Simulation summary

## PtPdCu2 (Fm-3m), (110) surface, 8.4 Å film
MGGAC results
remark: doubtful
mean density of states in a window of roughly ±0.2 eV centred on EF: 1.283 states/eV per atom

## CaPdZn2Ge(100) surface (Imm2, orthorhombic), 6.2 Å thick film
DFT (PBEsol) results
remark: doubtful: the cell's symmetry or starting geometry may have kept it from a lower structure
vacuum work function: 3.92 eV

## Ag2Zn2AlGaSe6 (P1, triclinic)
BEEF-vdW results
ΔE_mix vs. Cm AgZnGaSe3 and Cm AgZnAlSe3: 0.427 meV/atom

## Y4PdZn2Al (R-3m, rhombohedral)
r2SCAN+SOC results
mean density of states in a window of roughly ±0.2 eV centred on EF: 0.575 states/eV per atom

## Ba2MgAu6Al(11-20) surface (R-3m, rhombohedral), 10.3 Å thick film
DFT (r2SCAN) results
mean density of states in a window of roughly ±0.2 eV centred on EF: 0.376 states/eV per atom

## Nb6Mo5Cu(001) surface (Immm, orthorhombic), 13.5 Å thick film
BEEF-vdW results
mean density of states in a window of roughly ±0.2 eV centred on EF: 0.896 states/eV per atom

## Ni2AuCu8(001) surface (C2/m, monoclinic), 11.0 Å thick film
vdW-DF3-opt1 results
mean density of states in a window of roughly ±0.2 eV centred on EF: 0.469 states/eV per atom

## Bi2Si3O9 (P63/m, hexagonal), point defect Ru_Bi, 1 out of 4
DFT (PBEsol) results
calculated max. energy gap near EF: 1.039 eV
calculated energy gap between occupied and unoccupied states: 0.000 eV

## FeIr6Pt (P4/mmm, tetragonal)
PBEsol+DMFT results
largest screened d-shell local moment in the paramagnetic phase: 0.914 μ_B
maximum equal-time d-shell moment: 2.053 μ_B

## HfZrCSb(11-20) surface (P-3m1, trigonal), 8.5 Å thick film
DFT (PBEsol) results
γ_surf: 1.93 J/m^2

## ScIn2N3 (P3m1), (11-20) surface, 3.5 Å film
hybrid DFT (HSE06) results
calculated band gap: 2.25 eV

## Pb3Sn2STe4 (R3m, rhombohedral)
vdW-DF2 results
electron effective mass m*: 0.17 m0

## Sc6As2Te3Se (C2/m, monoclinic), neutral point defect Se_As, 36-atom supercell, referenced to the pure elements
MACE-MPA-0 (machine-learned potential) results
ΔEf: -0.29 eV

## K2CuNiF6 (I4/mmm)
hybrid DFT (HSE06) results
remark: doubtful
calculated max. energy gap near EF: 2.414 eV
calculated energy gap between occupied and unoccupied states: 2.414 eV
largest single-site spin moment (m_max): 1.755 μ_B

## Sr2Pd3InGe4 (P-4m2), neutral O interstitial, 30-atom cell, from the pure elements
hybrid DFT (HSE06) results
remark: doubtful: it includes the strain energy of another functional's geometry
ΔEf: -1.80 eV

## Hf2TiS5Se (Cm, monoclinic)
rVV10 results
hole effective mass (harmonic mean over directions): 0.633 m0

## CuAlTe2 (I-42d), Fe substituting for Cu, 1 in 8
vdW-DF2 results
net magnetic moment of the simulation cell (spin only): 3.001 μ_B
largest single-site spin moment (m_max): 2.565 μ_B

## ZrTiCu2Si4 (P4mm, tetragonal)
MS-B86bl results
mean density of states in a window of roughly ±0.4 eV centred on EF: 0.394 states/eV per atom

## Sc2BiS (Pmmn, orthorhombic)
vdW-DF3-opt2 results
mean density of states in a window of roughly ±0.4 eV centred on EF: 0.558 states/eV per atom

## BaSrMgIn (F-43m, cubic)
DFT (PBEsol) results
lowest Γ-point phonon frequency excluding acoustic modes (imaginary reported as negative): 71.78 cm⁻¹

## Ba2H3I(11-20) surface (P-3m1, trigonal), 11.1 Å thick film
DFT (PBEsol) results
calculated band gap: 2.33 eV

## Zr2BTe(11-20) surface (P63/mmc, hexagonal), 9.0 Å thick film
hybrid DFT (HSE06) results
vacuum work function: 3.88 eV

## LaZnRhGe2(100) surface (I-4m2, tetragonal), 4.2 Å thick film
DFT (r2SCAN) results
vacuum work function: 3.64 eV

## ZrGa2-type TiAl2
MVS results
mean density of states in a window of roughly ±0.4 eV centred on EF: 0.417 states/eV per atom